Simulation summary

LaZn in contact with GaN(10-10) | r2SCAN with HSE06 band edges (remark: this method failed its lab check) | φBn: 1.02 eV | φBp: 2.13 eV